Ti-Ta-Rh-Pt compound TiTaRh5Pt (space group Pmm2, orthorhombic), on the lattice of TiTaCo5Pt by DFT-PBEsol => Debye temperature from elastic wave velocities 594.1 K
In3PAs2 (space group P-3m1) by GFN1-xTB (tight binding) => softest optical mode frequency at q = 0 (negative if unstable) 105.6 cm-1
Co-Rh-Cu-Al compound CoRh3Cu4Al8 (space group Imm2, orthorhombic) by DFT-HSE06 => calculated bandgap energy 0.00 eV
Ca2AuO2Cl (space group R-3m, rhombohedral), +2% biaxial strain in the (0001) plane by DFT-HSE06 => calculated lowest direct bandgap 4.116 eV, strain energy 5.925 meV/atom, half-trace of the in-plane stress tensor (compression negative) 2.430 GPa